First-principles data

Sc3AlInN5 (space group Imm2) was studied in PBEsol (remark: doubtful: the cell and its end members may not have kept one structure), where its energy of mixing from Sc3In2N5 and Sc3Al2N5 in the Immm structure equals 35.85 meV/atom.